Simulation summary

Crystal  Symmetry  expt.  Functional  Remark  Result
Fe<sub>3</sub>As  Pm-3m  -  DFT-LDA  doubtful  magnetocrystalline anisotropy per volume (positive for an easy axis) 0.000 MJ/m³; orbital moment of the most magnetic element 0.047 μB; Poisson's ratio (Hill average) 0.445
cobalt metal  P6/mmm  Co (P63/mmc): magnetic anisotropy constant 0.43 MJ/m³ (298 K, K1)  GGA-PBEsol  doubtful  magnetocrystalline anisotropy per volume (positive for an easy axis) -2.172 MJ/m³